According to PBE+D3(BJ), Bi5SbSe6 (P3m1) (on the lattice of Bi5SbTe6) has an average nearest-neighbour interatomic distance of 2.967 Å and an average distance from the Se site to its first coordination shell of 3.013 Å.
According to DFT-PBEsol, ZnSiN2 (R3m, No. 160) (biaxially strained by +2.4% in the (0001) plane, cell otherwise fixed) has an average nearest-neighbour interatomic distance of 1.800 Å, a shortest bond length from Zn to its first coordination sphere of 1.954 Å and a distance from Zn to its farthest first-shell neighbor of 2.130 Å.
At the DFT-PBE level, rhodochrosite (MnCO3) (R-3c, No. 167) (sheared by +1.5% between the [0001] and [11-20] axes) (remark: not the ground state) shows an average nearest-neighbour interatomic distance of 1.475 Å, a shortest bond length from Mn to its first coordination sphere of 2.195 Å and a distance from Mn to its farthest first-shell neighbor of 2.225 Å.
According to DFT-PBEsol, Sc2InN3 (C2/m, No. 12) (sheared by +3% between the [010] and [100] axes) has an average nearest-neighbour interatomic distance of 2.236 Å, a shortest bond length from N to its first coordination sphere of 2.194 Å and a distance from N to its farthest first-shell neighbor of 2.340 Å.
At the DFT-r2SCAN level, LuYSc2O6 (R32, No. 155) (lattice fixed to that of LaYSc2O6) shows an average nearest-neighbour interatomic distance of 2.130 Å and an average Lu-site bond length (3 nearest neighbors) of 2.164 Å.
According to DFT (LDA), MgCoO2 (Pmmm) (+2% biaxial strain in the (100) plane, other dimensions held) has an average nearest-neighbour interatomic distance of 2.080 Å, a shortest bond length from Mg to its first coordination sphere of 2.080 Å and a distance from Mg to its farthest first-shell neighbor of 2.119 Å.
According to DFT-PBE, Cd3HgS3Se (P3m1, No. 156) (sheared by +2.4% between the [1-100] and [11-20] axes) has an average nearest-neighbour interatomic distance of 2.592 Å, a shortest bond length from Se to its first coordination sphere of 2.668 Å and a distance from Se to its farthest first-shell neighbor of 2.694 Å.
At the DFT (LDA) level, Ru3Al (Fm-3m) (on the lattice of Cu3Al) shows an average nearest-neighbour interatomic distance of 2.473 Å and an average Ru-site bond length (8 nearest neighbors) of 2.473 Å.
At the DFT-PBEsol level, Ta2WMoAl12 (Pmmm, No. 47) (sheared by +4.5% between the [001] and [010] axes) shows an average nearest-neighbour interatomic distance of 2.692 Å, a shortest bond length from W to its first coordination sphere of 2.694 Å and a distance from W to its farthest first-shell neighbor of 2.881 Å.
According to DFT-r2SCAN, a 2D form of BiSbSe2Te (in-plane strain: -1%, biaxial) has an average nearest-neighbour interatomic distance of 2.897 Å, a thickness excluding van der Waals radii of 7.277 Å, a shortest bond length from Sb to its first coordination sphere of 2.810 Å and a distance from Sb to its farthest first-shell neighbor of 3.155 Å.
At the DFT-PBEsol level, TaNiH (Cm, No. 8) (lattice fixed to that of TaVH) shows an average nearest-neighbour interatomic distance of 1.858 Å and an average Ni-site bond length (3 nearest neighbors) of 1.707 Å.
According to DFT-PBE, a sheet of TiZrSe2Te2 has an average nearest-neighbour interatomic distance of 2.681 Å, a thickness excluding van der Waals radii of 3.755 Å, a cell length a of 3.713 Å, a b-axis lattice constant of 6.533 Å and an average Ti-site bond length (6 nearest neighbors) of 2.666 Å.
At the DFT-PBE level, Co2CuIn (P3m1) (on the lattice of Co2CuAl) shows an average nearest-neighbour interatomic distance of 2.438 Å and an average In-site bond length (12 nearest neighbors) of 2.648 Å.
At the DFT-PBEsol level, Au3Ag3Sn2 (P-6m2) (on the lattice of Au3Cu3Sn2) shows an average nearest-neighbour interatomic distance of 2.741 Å and an average Ag-site bond length (12 nearest neighbors) of 2.871 Å.
At the DFT-PBEsol level, V6CN2 (P312) (on the lattice of Ta6CN2) shows an average nearest-neighbour interatomic distance of 2.114 Å and an average V-site bond length (3 nearest neighbors) of 2.134 Å.
At the DFT-PBEsol level, In2GaAlO6 (Cm, No. 8) (biaxially strained by -3% in the (001) plane, cell otherwise fixed) shows an average nearest-neighbour interatomic distance of 1.896 Å, a shortest bond length from In to its first coordination sphere of 2.012 Å and a distance from In to its farthest first-shell neighbor of 2.409 Å.